DFT results

We ran optB88-vdW//rev-vdW-DF2 on the reaction CH2CCHC* → CHCCHC* + H* on Ru(10-15) (remark: the same calculation in rev-vdW-DF2 missed its lab check) and found that its Ea from the adsorbed reactant is 0.93 eV.
When F atom transfer from adsorbed TiF2 to the Si-terminated C54-TiSi2(111) surface, leaving TiF* is calculated with r²SCAN+rVV10//rev-vdW-DF2 (remark: the same calculation in rev-vdW-DF2 missed its lab check), the Ea from the adsorbed reactant is 0.41 eV.
We ran RPBE//rev-vdW-DF2 on the elementary step Ta(CH3)2(NH3)Cl2* → Ta(CH3)2(NH2)Cl2* + H* on the N-terminated (10-11) surface of ε-phase TaN (remark: further bonds break past the saddle) and found that its Ea from the adsorbed reactant is 1.06 eV.
When the elementary step cyclo[CH2CHCHCHCH2CHCHCH]* → cyclo[CCHCH2CHCHCHCH2CH]* + H* on the Rh(111) surface is calculated with optB88-vdW//rev-vdW-DF2 (remark: the same calculation in rev-vdW-DF2 missed its lab check), the Ea from the adsorbed reactant is 0.62 eV.
We ran RPBE//rev-vdW-DF2 on CHC(O)CCO(ads) → CHC(C)O(ads) + CO(ads) on Ir(211) and found that its Ea from the adsorbed reactant is 0.45 eV.
When the dissociation of adsorbed SiH4 into adsorbed SiH3 and H on Si-precovered Mo(110) (10.7 Si atoms per nm²) (cell cross-section 1.12 nm^2) is calculated with rev-vdW-DF2 (remark: this method missed its lab check on clean surfaces' barriers), the Ea from the adsorbed reactant is 0.29 eV, the reverse reaction barrier with respect to separately adsorbed products is 1.30 eV and the energy of the activated complex relative to the reactant in the gas phase is 0.04 eV.
We ran optB88-vdW//rev-vdW-DF2 on the surface reaction Al(N(CH3)2)Cl2(ads) → AlCl2(ads) + N(CH3)2(ads) on the Al termination of Al3Ta(110) (remark: the same calculation in rev-vdW-DF2 missed its lab check) and found that its Ea from the adsorbed reactant is 1.16 eV and its energy of the activated complex relative to the reactant in the gas phase is -1.58 eV.
We ran r²SCAN+rVV10//rev-vdW-DF2 on the reaction Co(tmeda)Cl* → CoCl* + tmeda* on Al/Co-terminated CoAl(110) (tmeda: tetramethylethylenediamine) (remark: the same calculation in rev-vdW-DF2 missed its lab check; the energy of spin polarization is rev-vdW-DF2's; may be too high, as its change with spin is borrowed; only an estimate, as no saddle converged; the slab's lower magnetic state isn't used) and found that its Ea from the adsorbed reactant is 0.88 eV.
We ran optB88-vdW//rev-vdW-DF2 on the reaction CH* → C* + H* on Si-terminated hexagonal MoSi2(10-11) (remark: the same calculation in rev-vdW-DF2 missed its lab check) and found that its Ea from the adsorbed reactant is 1.66 eV.
We ran rev-vdW-DF2 on the reaction CH2C* → CH2* + C* on Sc/Si-terminated ScSi(010) (axes c < a < b) (remark: this method missed its lab check; the program warned about an electronic state) and found that its Ea from the adsorbed reactant is 1.79 eV.
We ran optB88-vdW//rev-vdW-DF2 on the reaction AlCpI2* → AlI2* + (Cp)* on Al/Ni-terminated NiAl(110) (remark: the same calculation in rev-vdW-DF2 missed its lab check) and found that its Ea from the adsorbed reactant is 0.42 eV and its energy of the activated complex relative to the reactant in the gas phase is -1.57 eV.
When the reaction SiH2OC(CH3)(CHC(CH3)(O))* → SiHOC(CH3)(CHC(CH3)(O))* + H* on Ni/Si-terminated NiSi(010) (axes b < a < c) is calculated with r²SCAN+rVV10//rev-vdW-DF2 (remark: the same calculation in rev-vdW-DF2 missed its lab check), the Ea from the adsorbed reactant is 0.12 eV.
When CHC* → C2* + H* on Al/Ir-terminated IrAl(110) is calculated with optB88-vdW//rev-vdW-DF2 (remark: the same calculation in rev-vdW-DF2 missed its lab check), the Ea from the adsorbed reactant is 1.09 eV.
When Mo(NH3)Br2* → Mo(NH2)Br2* + H* on the Mo/N-terminated β-Mo2N(001) surface is calculated with optB88-vdW//rev-vdW-DF2 (remark: the same calculation in rev-vdW-DF2 missed its lab check; the barrier may be too low, as DFT didn't follow the whole path), the Ea from the adsorbed reactant is 1.14 eV.
When breakdown of H2 already adsorbed on mixed nitrogen/titanium-terminated TiN(100) into 2 adsorbed hydrogen atoms is calculated with rev-vdW-DF2 (remark: this method missed its lab check), the Ea from the adsorbed reactant is 0.89 eV and the energy of the activated complex relative to the reactant in the gas phase is 0.77 eV.
When SiF3* → SiF2* + F* on Co/Si-terminated CoSi(100) is calculated with rev-vdW-DF2 (remark: this method missed its lab check), the Ea from the adsorbed reactant is 0.66 eV.
We ran RPBE//rev-vdW-DF2 on the surface step CH2CHCHC(ads) → CHCHCHC(ads) + H(ads) on CsCl-structured RuSi(110) with mixed Ru/Si termination and found that its Ea from the adsorbed reactant is 0.98 eV.